Calculated properties

## TaNbC2 (R-3m), Ge in dilute solid solution
r²SCAN results
solution energy of Ge on the Nb site: 3.44 eV
enthalpy of solution of Ge substituting for Nb at the solubility limit: 3.44 eV
volume change per Ge atom substituting for Nb: 0.0 Å³